formula  system  theory  remark  B-F bond length (min) [Å]  max. B-F bond distance [Å]  bond length between adsorbate B and surface O [Å]  height above the topmost non-hydrogen atom of the adsorbate-free surface [Å]
dried a-SiO2 slab with a free OH coverage of 1.4 nm⁻² and strained Si exposed at the surface  B atom (in BF2; bonded to 2 F, and to O of the surface) of reacted BF3 (split into BF2 (on O) and F (on Si)), θ = 0.69 nm⁻²  r²SCAN+rVV10  one small patch, and a learned potential made the glass; the surface is metastable, as it has a lower form; other products may be lower  1.32  1.34  1.33  -0.8